Calculated properties

- In-Ga-O in the amorphous phase (In:Ga at. ratio 1:5), Ga atom (bonded to 4 O at 1.81 to 1.84 Å), defect-free, quenched sample 3: r2SCAN (remark: such values missed their lab check; a learned potential made the glass) C_Q(⁷¹Ga) 15.5 MHz, asymmetry parameter of the nuclear quadrupole interaction 0.88
- Ga-Zn-O in the amorphous phase (Ga:Zn at. ratio 5:1), Ga atom (bonded to 4 O at 1.81 to 1.86 Å) (the lower in coupling of 2 such), defect-free, quenched sample 5: r2SCAN (remark: such values missed their lab check; a learned potential made the glass) C_Q(⁷¹Ga) -10.9 MHz, asymmetry parameter of the nuclear quadrupole interaction 0.80
- Ga₂O₃ in the amorphous state, Ga atom (bonded to 5 O; 3.88 Å from the defect) at an O vacancy (charge +2; the missing O was bonded to 3 Ga; nearest metals Ga at 1.8 Å, Ga at 2.1 Å, Ga at 2.4 Å, Ga at 2.8 Å and Ga at 3.3 Å): LAK on r²SCAN geometries (remark: such values missed their lab check; a learned potential made the glass; the structure isn't a minimum in HSE06; includes a lasting rearrangement of the glass) C_Q(⁷¹Ga) 13.9 MHz
- amorphous In-Ga-Zn-O (In:Ga:Zn = 1:4:1), Ga atom (bonded to 4 O at 1.80 to 1.94 Å), defect-free, quenched sample 7: r2SCAN (remark: such values missed their lab check; a learned potential made the glass) C_Q(⁷¹Ga) -24.1 MHz, asymmetry parameter of the nuclear quadrupole interaction 0.35
- amorphous Ga-Zn oxide (Ga:Zn = 1:1), Ga atom (bonded to 4 O; 3.40 Å from the defect) at interstitial H (charge -1; as H on metal; nearest metals Ga at 1.6 Å, Zn at 2.1 Å, Ga at 2.9 Å, Zn at 3.0 Å and Zn at 3.3 Å): r2SCAN (remark: such values missed their lab check; a learned potential made the glass; usually not the lowest form at this charge) C_Q(⁷¹Ga) 7.9 MHz, asymmetry parameter of the nuclear quadrupole interaction 0.65
- amorphous In-Ga-Zn-O (In:Ga:Zn = 2:3:1), Ga atom (with a share of the trapped electrons; neighbours O at 1.85, 1.95 and 2.01 Å; nearest metal In at 2.55 Å; 2.34 Å from the defect) at an O vacancy holding one H (charge -1; as H on metal; the missing O was bonded to 2 In, 1 Ga and 1 Zn; nearest metals In at 1.7 Å, Zn at 2.2 Å, Ga at 2.3 Å, In at 3.1 Å and Ga at 3.4 Å): LAK on r²SCAN geometries (remark: such values missed their lab check; a learned potential made the glass; it may ionize in a larger cell; metals trap two of the electrons, and in HSE06 such forms are almost never as stable as charge +1) C_Q(⁷¹Ga) -27.7 MHz, asymmetry parameter of the nuclear quadrupole interaction 0.43
- amorphous Ga-Zn oxide (Ga:Zn = 2:1), Ga atom (bonded to 4 O at 1.82 to 1.90 Å), defect-free, quenched sample 6: HSE06 on r²SCAN geometries (remark: such values missed their lab check; a learned potential made the glass) C_Q(⁷¹Ga) -16.6 MHz
- In-Ga-O in the amorphous phase (In:Ga at. ratio 1:2), Ga atom (bonded to 4 O; to 5 O without the defect; 2.32 Å from the defect) at an O vacancy (charge 0; the missing O was bonded to 3 Ga; nearest metals Ga at 1.4 Å, Ga at 1.6 Å, Ga at 2.3 Å, In at 3.2 Å and In at 3.7 Å): r2SCAN (remark: such values missed their lab check; a learned potential made the glass; includes a lasting rearrangement of the glass) C_Q(⁷¹Ga) -18.4 MHz, asymmetry parameter of the nuclear quadrupole interaction 0.33